Calculated properties

Compound  Space group  Case  Theory  Aluminum-27 nuclear quadrupole coupling eQV_zz/h [MHz]  Voronoi atomic spin population ρ [electrons]
wurtzite aluminum nitride  P63mc, No. 186  C–Ca defect pair (C_N–Ca_Al), charge -1, spin 1/2, about C3v symmetry, nucleus: Al with 3 N at 1.89 to 1.90 Å and 1 C at 1.92 Å, 1.92 Å from the atom with the most spin, mean of 3 alike  r2SCAN on HSE06 geometries  -6.03  0.005